Simulation summary

Task: estimate the r2SCAN with half a core hole result for an O atom (neighbours Ga at 1.84 Å (which has 4 O), Zn at 1.94 Å (4 O), In at 2.08 Å (5 O); 3.29 Å from the defect) at an O vacancy (charge 0; the missing O was bonded to 1 In, 1 Ga and 1 Zn; nearest metals Zn at 1.6 Å, Ga at 1.8 Å, In at 2.5 Å, Zn at 2.6 Å and In at 3.1 Å) in low-density amorphous InGaZnO4 (5.24 g/cm³) (broadening = 1 eV, energy calibrated to expt. ZnO peak) (remark: not checked against measurements; a learned potential made the glass).
Answer: O K-edge absorption cross section at the 1st of 2 peaks 1.44 Mb and O K-edge XANES peak height (absolute cross section, 2nd of 2 peaks) 0.57 Mb

Task: estimate the r2SCAN with half a core hole result for an O atom (neighbours Zn at 1.93 Å (which has 4 O), In at 2.05 Å (5 O), In at 2.17 Å (5 O)) in amorphous In-Ga-Zn oxide (In:Ga:Zn = 1:1:2) (defect-free, quenched sample 2, 1 eV broadening, energy scale calibrated to ZnO's measured peak) (remark: not checked against measurements; a learned potential made the glass).
Answer: O K-edge absorption cross section at the 1st of 3 peaks 1.01 Mb, O K-edge XANES peak height (absolute cross section, 2nd of 3 peaks) 0.97 Mb and absolute height of the 3rd of 3 oxygen K-edge absorption peaks 0.49 Mb

Task: estimate the r2SCAN with half a core hole result for an O atom (neighbours Ga at 1.95 Å (which has 4 O), In at 2.15 Å (5 O), In at 2.18 Å (5 O), In at 2.25 Å (6 O)) in amorphous In-Ga-Zn oxide (In:Ga:Zn = 3:1:1) (defect-free, quenched sample 4, 1 eV broadening, energy scale calibrated to ZnO's measured peak) (remark: not checked against measurements; a learned potential made the glass).
Answer: O K-edge absorption cross section at the 1st of 3 peaks 1.17 Mb, O K-edge XANES peak height (absolute cross section, 2nd of 3 peaks) 0.81 Mb and absolute height of the 3rd of 3 oxygen K-edge absorption peaks 0.76 Mb

Q: What does r2SCAN with a full core hole give for the mean spectrum of 8 random O atoms in a-InGaZnO (In:Ga:Zn = 3:1:2) (defect-free, melt-quenched sample 1, broadened by 1 eV, energy scale aligned to the experimental peak of ZnO) (remark: not checked against measurements; a learned potential made the glass)?
A: The O K-edge absorption cross section at the 1st of 2 peaks is 0.92 Mb and the O K-edge XANES peak height (absolute cross section, 2nd of 2 peaks) is 0.72 Mb.

Task: estimate the r2SCAN with a full core hole result for an O atom (of a hydroxyl; neighbours Ga at 1.86 Å (which has 4 O), Ga at 1.96 Å (5 O); H at 0.994 Å; 0.99 Å from the defect) at interstitial H (charge +1; as a hydroxyl; nearest metals Ga at 2.4 Å, Ga at 2.5 Å, Ga at 2.6 Å, Ga at 2.7 Å and Ga at 3.2 Å) in amorphous Ga2O3 (1 eV broadening, energy scale calibrated to ZnO's measured peak) (remark: not checked against measurements; a learned potential made the glass).
Answer: O K-edge absorption cross section at the 1st of 2 peaks 1.12 Mb and O K-edge XANES peak height (absolute cross section, 2nd of 2 peaks) 1.43 Mb

Q: What does r2SCAN with half a core hole give for an O atom (neighbours Ga at 1.90 Å (which has 5 O), Ga at 1.93 Å (5 O), Zn at 1.95 Å (4 O), In at 2.28 Å (6 O)) in a-InGaZnO (In:Ga:Zn = 4:2:3) (defect-free, melt-quenched sample 1, broadened by 1 eV, energy scale aligned to the experimental peak of ZnO) (remark: not checked against measurements; a learned potential made the glass)?
A: The O K-edge absorption cross section at the 1st of 2 peaks is 1.05 Mb and the O K-edge XANES peak height (absolute cross section, 2nd of 2 peaks) is 1.15 Mb.

Task: estimate the r2SCAN with a full core hole result for an O atom (neighbours Zn at 1.96 Å (which has 4 O), In at 2.12 Å (5 O), In at 2.13 Å (5 O), In at 2.23 Å (5 O); 3.53 Å from the defect) at an O vacancy (charge +2; the missing O was bonded to 4 In; nearest metals In at 1.8 Å, In at 2.3 Å, In at 2.7 Å, In at 2.7 Å and In at 3.4 Å) in amorphous ternary oxide containing indium and zinc in a mole ratio of 1 to 1 (broadening = 1 eV, energy calibrated to expt. ZnO peak) (remark: not checked against measurements; a learned potential made the glass; the structure isn't a minimum in HSE06; includes a lasting rearrangement of the glass).
Answer: O K-edge absorption cross section at the 1st of 2 peaks 1.12 Mb and O K-edge XANES peak height (absolute cross section, 2nd of 2 peaks) 0.88 Mb